{"compound": "HfF4(100) with one added HfF4 unit", "system": "added Hf atom (originally bonded to 6 F) carrying 1 OCH3 (the surface has 1 F fewer), 1.52 nm^2 surface supercell", "method": "r2SCAN+rVV10", "atoms-in-molecules (AIM) Bader charge of Hf [e]": 2.85, "overall QTAIM (Bader) charge of the ligands [e]": -0.54, "outward displacement Δz of the hafnium atom [Å]": -0.38, "shortest Hf–surface bond length [Å]": 2.00, "residual coordination number of the Hf atom to the surface": 5}